DFT (r2SCAN) gives a (001)-oriented surface of lead(II) selenite (P21/m) (t_film = 6.4 Å) an ionization potential of 6.03 eV.

DFT-PBE gives a (010)-oriented surface of ordered Ga0.25Al0.75P0.25As0.75 (Cm) (t_film = 4.0 Å) an ionization potential of 5.62 eV.